DFT results

* SiO2-covered Si(001), Si atom (bonded to 1 Cl at 2.06 Å and 3 Si at 2.32 to 2.41 Å; bonded to the added Cl; 0.8 Å into the Si from the interface) at a Si dangling bond (backed by three Si, a model of the Pb1 centre) with added Cl (charge 0; at the interface) in a stack: HSE06 ΔSCF (remark: atoms' shifts narrowly missed their lab check; one small model of the interface; the frozen core made Si's shifts 12% too large in test molecules) Si 2p binding energy shift with respect to the average in the interior of defect-free silicon 0.92 eV